triclinic lutetium tantalum rhenium oxide Lu4Ta11ReO36 in P1 was studied in r2SCANh (remark: the magnetic order is undecided), where its magnetic moment equals 0.04 μB per atom.